DFT results

[r2SCAN meta-GGA] LaPdIn4 (Cmcm, #63): real permittivity ε′ at 633 nm = -10, imaginary relative permittivity (2nk) at 633 nm = 22
[r2SCAN meta-GGA] Zr2(PO4)2(SeO4) (Cc): energy above the hull (EAH) = 0.0 meV/atom, E_coh = 5.72 eV atom⁻¹, D_calc = 3.18 g/cc
[r2SCAN meta-GGA] Ti2MnIr2AuAl2 (P-4m2, #115): Ti 3d partial density of states at the Fermi level per eV per Ti atom = 0.36, Mn 3d partial density of states at the Fermi level per eV per Mn atom = 0.27, Ir 5d partial density of states at the Fermi level per eV per Ir atom = 0.31, Au 5d partial density of states at the Fermi level per eV per Au atom = 0.18, Al 3p partial density of states at the Fermi level per eV per Al atom = 0.16
[r2SCAN+rVV10] Na6ZnBr6Cl2 (Fm-3m, #225): average electron effective mass = 0.46 m_0